DFT results

OH-terminated α-cristobalite SiO2(101) with 4.9 single Si-OH groups per nm², band of the Si-O stretch of OH bonded to Hf and Si (one mode per cell) at the reacting site after the step O-HfCl(OH)2* + H2O → O-Hf(OH)3* + HCl (earlier: HfCl4 binds at O-H and loses Cl as HCl, then H2O replaces the grafted group's Cl with OH, releasing HCl (twice)), 1.6 nm² cell by r²SCAN+rVV10 (remark: such values missed their lab check in r2SCAN+rVV10; the product may have lower forms) → harmonic frequency ω 851 cm⁻¹, ν̃_harm with H replaced by ²H 859 cm⁻¹